Calculated properties

r2SCAN on r2SCAN+rVV10 geometries gives a surface Mo atom (bonded to 10 Mo, and to C and O of the adsorbate; 0.1 Å above the adsorbate-free surface's top heavy atom; one of 2 alike) beside intact adsorbed CO on clean (110) surface of molybdenum (θ = 0.89 nm⁻²) a Bader charge on Mo in the ground state of 0.25 e, a net Bader charge of the core-ionized molybdenum atom, core-hole charge included of -0.18 e and a max–min spread in initial-state Mo 3d5/2 chemical shifts among like atoms of 0.08 eV.